Cu1 Nb1 (Pmmn, orthorhombic) was studied in PET-MAD-S 1.6 (machine-learned potential) (remark: doubtful: it relaxed to a cell whose proportions differ from the given one's by over 8%; without LO-TO splitting), where its highest-frequency Γ mode without LO–TO splitting equals 228 cm-1.
CaZnO2 (Cmcm) was studied in TASK, where its theoretical band-gap energy equals 3.86 eV.
Hf1 O4 Sn2 (P4_2/mbc, tetragonal) was studied in HSE06 hybrid DFT, where its theoretical band-gap energy equals 2.71 eV.
half-Heusler ZrIrAs was studied in SCAN, where its formation energy per atom equals -1.17 eV atom⁻¹.
Within r2SCAN+SOC, ScInZr4N6 (C2/m) (remark: doubtful: it includes the strain energy of another functional's geometry) is found to have an energy relative to the composition-weighted average of ScZr2N3 and InZr2N3 in their P-3m1 forms of 20.69 meV/atom.
C1 Ge3 (R-3m, rhombohedral) was studied in HSE06 hybrid DFT, where its mean density of states in a window of roughly ±0.2 eV centred on E_F equals 0.053 states/eV per atom.
Hg1 O3 Sr2 (R-3m, rhombohedral) was studied in MACE-MPA-0 (machine-learned potential), where its volume per atom equals 19.7 Å3/atom.
V3GaC2 (P63/mmc) was studied in PET-OMAD-S (machine-learned potential), where its bulk modulus B_0 equals 192 GPa.
As1 Ba2 La1 O6 (C2/m, monoclinic) was studied in PBEsol+D3, where its formation energy per atom equals -2.81 eV atom⁻¹.
Cs2 Pb1 Se4 Zn2 (C2/m, monoclinic) was studied in GGA-PBEsol (remark: without LO-TO splitting), where its highest-frequency Γ mode without LO–TO splitting equals 229 cm-1.
Ge1 Hg1 Na2 S1 Se3 (Cm, monoclinic) was studied in DFT-LDA (remark: doubtful: the gap is so narrow that the bands may be inverted), where its electron effective mass m* equals 0.13 m0.
Se8 Sn3 Zr1 (R-3m, rhombohedral) was studied in rVV10, where its mean density of states in a window of roughly ±0.4 eV centred on E_F equals 0.408 states/eV per atom.
C1 Cl2 F2 (Fdd2, orthorhombic) (under 6 GPa pressure) was studied in HSE06+D3(BJ) (remark: without LO-TO splitting), where its highest-frequency Γ mode without LO–TO splitting equals 1181 cm-1.
L12 AgCu3 (Pm-3m) was studied in DFT-LDA, where its formation energy per atom equals 0.09 eV atom⁻¹.
Au2 Cd1 Se4 Si1 (I-42m, tetragonal) was studied in HSEsol, where its volume per atom equals 24.5 Å3/atom.
Within AM05, Co5 Ir1 Ni3 (P31m, trigonal) is found to have a volume per atom of 10.8 Å3/atom.
Cu2 Ir1 Zn1 (I4/mmm, tetragonal) (using the IrRh2Zn cell parameters) was studied in r2SCAN meta-GGA, where its mean density of states in a window of roughly ±0.2 eV centred on E_F equals 0.587 states/eV per atom, its average v_F equals 4.158 10⁵ m/s, its isotropically averaged Drude plasma energy equals 4.710 eV, its ω_p (basal plane) equals 4.799 eV, its bare c-axis plasma frequency ω_p,c equals 4.528 eV and its directionally averaged resistivity–mean free path product equals 11.27 10⁻¹⁶ Ω m².
Within GW (G₀W₀@r2SCAN), Al1 Be1 P3 Si1 (Cc, monoclinic) is found to have a theoretical band-gap energy of 2.41 eV.
Ag1 Zn2 Zr3 (P4/mmm, tetragonal) was studied in HISS, where its mean density of states in a window of roughly ±0.2 eV centred on E_F equals 0.569 states/eV per atom.
Within TM, La2 O3 Y1 (P-3m1, trigonal) is found to have a formation energy per atom of -3.02 eV atom⁻¹.
Within HSE06+D3, HfTeHI (Cm) is found to have a lattice parameter a of 3.714 angstrom, a lattice parameter c of 22.50 angstrom, a crystallographic density D_x of 8.044 g cm⁻³, an average distance from each atom to its closest neighbor of 2.519 angstrom and an average distance from Te to its 6 nearest neighbors of 2.883 angstrom.
Within optB88-vdW, Se1 Te1 Zr1 (P-3m1, trigonal) (remark: without LO-TO splitting) is found to have a highest-frequency Γ mode without LO–TO splitting of 235 cm-1.
Within HSE06 hybrid DFT, Al4 As3 B1 N2 (I-4m2, tetragonal) is found to have a theoretical band-gap energy of 0.00 eV.
Within r2SCAN meta-GGA, Hf2InB2 (Cmmm) (on the lattice of Ti2InB2) is found to have a λ of 0.329 and a mean free path l_e of conduction electrons at 300 K of 11.77 nm.